Simulation summary

Formula  Space group  System  Method  Remark  Result
In₂CoHf₆  P-62m  -  PBEsol+DMFT  -  largest lasting moment of a d shell in the paramagnet 0.075 μB; largest instantaneous moment of a d shell 1.436 μB; mass enhancement of the quasiparticles 1.025
rutile VO₂  -  Se substituting for O, 12.5% Se doping  DFT (PBEsol)  -  density of states within about 0.4 eV of the Fermi level 0.583 states/eV per atom; spin polarisation near the Fermi level 34.04 %; net spin moment of the cell 2.328 μB; largest spin moment on one atom 1.002 μB
La₃Si₂C₂(100) surface  I4/mmm  t_film = 5.7 Å  hybrid DFT (HSE06)  doubtful: it includes the strain energy of another functional's geometry  surface energy 1.31 J/m²
WRhPt  Imm2  -  TM  -  density of states within about 0.2 eV of the Fermi level 0.580 states/eV per atom; mean Fermi velocity 5.750 10⁵ m/s
ordered Cs₀.₂₅Rb₀.₇₅F₂  Immm  -  HISS+SOC  doubtful: the average over energy may be far from the value at the Fermi level itself, and can even change the other way  density of states within about 0.4 eV of the Fermi level 0.693 states/eV per atom
CaCuSn  P4/nmm  Co substituting for Cu, 1 in 8  MACE-MPA-0 (machine-learned potential)  -  substitution energy 0.51 eV
FePtO₂  -  (11-20)-oriented film, thickness ≈ 8 Å, indices referred to the ordered cell, Cr substituted for the outermost Fe  DFT (PBEsol)  -  net magnetic moment 0.37 μB per atom
HfTeSCl₂  Cm  -  HSE06+D3(BJ)  -  calculated band gap 1.20 eV
Sr4MgZnAs4  Cm  -  DFT (r2SCAN)  -  volume 28.1 Å³ per atom
BiRaO₂I(100) surface  Cmcm  t_film = 6.2 Å  DFT (r2SCAN)  -  electron affinity 3.46 eV
CuSiO₃  Pmma  -  r2SCAN+D3(BJ)  not the ground state  calculated gap between filled and empty levels 1.378 eV
L12 InPt₃(111) surface  -  t_film = 4.6 Å  PBEsol+SOC  -  work function 5.02 eV
Pd₄PtZr  F-43m  -  DFT (PBEsol)  -  formation energy -0.43 eV per atom
Cu₂YLiP₂(10-10) surface  P-3m1  t_film = 3.4 Å  optB88-vdW  doubtful: it includes the strain energy of another functional's geometry  surface energy 1.72 J/m²
hP12-WB₂  -  Bi substituting for W, 25% Bi doping  PBEsol+SOC  -  density of states within about 0.4 eV of the Fermi level 0.248 states/eV per atom
Se  Cmcm  -  hybrid DFT (HSE06)  -  density of states within about 0.2 eV of the Fermi level 0.191 states/eV per atom
Ba3Sc2O7  I4/mmm  neutral O vacancy (site 3 of 3), 24-atom cell, from the pure elements  hybrid DFT (HSE06)  doubtful: it includes the strain energy of another functional's geometry  formation energy -1.76 eV
InLiFr₂Cl₆  Fm-3m  neutral vacant Li site, supercell size: 40 atoms  HLE17  doubtful  net spin moment of the cell 0.999 μB
AuAgCoY₈  Cm  -  DFT (PBEsol)  -  volume 25.3 Å³ per atom
Ti2NiZn5  I4/mmm  -  DFT (r2SCAN)  -  elastic constant C33 152.2 GPa; elastic constant C44 103.4 GPa; Poisson's ratio (Hill average) 0.326; longitudinal speed of sound in a polycrystal 5.132 km/s; transverse speed of sound in a polycrystal 2.609 km/s; elastic Debye temperature 362.5 K
ordered Ga₀.₅Al₁.₅NP  Cm  -  DFT (r2SCAN)  -  lattice constant a 13.02 Å; lattice constant b 3.463 Å; lattice constant c 5.993 Å; density 3.329 g/cm³; mean distance to the nearest neighbour 2.039 Å; β of the conventional cell 117.4 °
Ni₃PtZr₂Si₄  P-4m2  neutral vacant Zr site, supercell size: 40 atoms  DFT (r2SCAN)  -  density of states within about 0.4 eV of the Fermi level 0.420 states/eV per atom
Ga3AsSb2  Pmm2  -  hybrid DFT (HSE06)  -  calculated widest gap near the Fermi level 0.604 eV; calculated gap between filled and empty levels 0.604 eV
PdRb₂F₂Cl₂  Pmm2  neutral vacant Cl site, supercell size: 28 atoms  optPBE-vdW  -  net spin moment of the cell 0.999 μB; largest spin moment on one atom 0.687 μB